Simulation summary

hybrid DFT (HSE06) predicts that Ag5 F12 Fe2 in C2/m has a computed band gap E<sub>g</sub> of 1.9 eV.
r2SCAN+rVV10 predicts that Hf1 K2 Pu2 Te6 in C2/m has a convex hull distance ΔE<sub>hull</sub> of 36 meV atom⁻¹, a crystal binding energy relative to isolated atoms of 4.11 eV/atom, a mass per unit volume of 6.11 g/cm^3 and a formation energy per atom including spin-orbit coupling of -1.269 eV/atom.
DFT (r2SCAN) gives Ag2 Ca2 Mg3 in C2/m a shear elastic modulus of 20.8 GPa, a Young modulus of 53.2 GPa, a ν of 0.28, a mass per unit volume of 3.54 g/cm^3, a bulk modulus −V(∂P/∂V) of 40.1 GPa and an elastic anisotropy (universal index) of 0.85.
hybrid DFT (HSE06) gives O4 Se1 Sn1 in Ima2 a computed smallest valence-to-conduction band separation at the same k-point of 4.71 eV, a computed band gap in the presence of spin-orbit coupling of 3.74 eV and a computed lowest direct bandgap including spin-orbit interaction of 4.72 eV.
DFT (r2SCAN) gives Hf8 Mg1 in I4/mmm an average atomic basin volume of magnesium from Bader analysis of 6.7 Å³ and an average atomic basin volume of hafnium from Bader analysis of 24.2 Å³.
DFT (r2SCAN) predicts that RhGaGe in Ima2 (remark: metallic, and in good metals electrons carry most of the heat) has a B/G of 2.65, a longitudinal elastic wave velocity (v<sub>l</sub>) of 5.03 km/s, a v<sub>t</sub> of 2.52 km/s, a Debye sound velocity v<sub>D</sub> of 2.82 km/s, a characteristic Debye temperature Θ of 336 K and a minimum lattice thermal conductivity κ<sub>min</sub> of 0.90 W/(m·K).
DFT (r2SCAN) predicts that Fe4 Rh1 Ti1 in F-43m has a site-projected magnetic moment of Ti of -0.91 Bohr magnetons, a site-projected magnetic moment of Fe of 2.73 Bohr magnetons and a site-projected magnetic moment of Rh of 0.95 Bohr magnetons.
DFT (r2SCAN) predicts that Cu1 Ni3 in C2/m has an average atomic basin volume of nickel from Bader analysis of 10.8 Å³ and an average atomic basin volume of copper from Bader analysis of 10.6 Å³.
GW (G0W0 from r2SCAN) predicts that Bi1 Ca1 O3 in R3 has a computed band gap E<sub>g</sub> of 3.5 eV.
r2SCAN+rVV10 predicts that Br8 Ga2 Sr1 in C2/m has an atomic volume of 34 A^3/atom.
DFT (r2SCAN) predicts that Mn4Ir7Ge6 in Im-3m has a net magnetic moment μ of 1.1 μB/atom.
DFT (r2SCAN) predicts that Cu5 Ni1 Zn6 in Immm has a spectral position of the reflectivity minimum of 440 nm and a reflectance R(λ<sub>dip</sub>) of 31 %.
r2SCAN+rVV10 predicts that Ba3 Ca1 Te8 Y3 in R-3m has a ratio of absorption cross-section to particle volume for a small sphere suspended in water at wavelengths of 400 to 700 nm of 3.1 μm²/μm³ and a ratio of absorption cross-section to particle volume for a small sphere suspended in water at wavelengths of 700 to 1350 nm of 1.8 μm²/μm³.
DFT (r2SCAN) predicts that As1 Bi2 Sc4 Se1 in P2/m has an occupation n_3d per Sc atom of 1.8, a barycentre of the filled part of the Sc 3d band referenced to the Fermi energy of -2.69 eV, an occupation n_6s per Bi atom of 1.7, a barycentre of the filled part of the Bi 6s band referenced to the Fermi energy of -11.25 eV, an occupation n_6p per Bi atom of 3.9 and a barycentre of the filled part of the Bi 6p band referenced to the Fermi energy of -2.70 eV.
DFT (r2SCAN) predicts that Al1 Nb1 V2 in Fm-3m has an energy offset ΔE to the next same-spin valence band of 0.00 eV.
r2SCAN+rVV10 gives Cl2 F2 In2 Zn1 in C2/m a computed smallest valence-to-conduction band separation at the same k-point of 1.79 eV.